Calculated properties

1. In₅GaAs₂P₂Sb₂ (C2): MACE-MPA-0+D3(BJ) (machine-learned potential) heat of formation -0.1 eV atom⁻¹
2. Nb₂Ni₃Co (R-3m): HSE06 heat of formation 0.1 eV atom⁻¹
3. Hg₃Se₂Te (Imm2): PET-MAD-S 1.6 (machine-learned potential) heat of formation -0.2 eV atom⁻¹
4. Ti₂SnN (P6₃/mmc): r2SCAN heat of formation -1.2 eV atom⁻¹
5. La₂InCuSi₂ (P-6m2): PBEsol heat of formation -0.6 eV atom⁻¹
6. InGa₂AlAs₄ (I-42m): r2SCAN heat of formation -0.5 eV atom⁻¹
7. NaMgTeI (P3m1): PET-OMAD-S (machine-learned potential) heat of formation -1.1 eV atom⁻¹
8. TlZnInCl6 (P312): LAK (remark: doubtful: it includes the strain energy of another functional's geometry) heat of formation -1.5 eV atom⁻¹
9. TiNi₂B₂ (I4/mmm): LDA (remark: doubtful: it includes the strain energy of another functional's geometry) heat of formation -0.7 eV atom⁻¹
10. Cs2Li4LaAcAs4 (C2/m): r2SCAN heat of formation -1.1 eV atom⁻¹
11. NaGaSe₂ (I4/mcm): r2SCAN heat of formation -1.0 eV atom⁻¹
12. Sc3NiCu2 (Cmmm): AM05 (remark: doubtful: it includes the strain energy of another functional's geometry) heat of formation -0.3 eV atom⁻¹